GaTe, sheet by DFT (PBE) => computed VBM–CBM gap 1.55 eV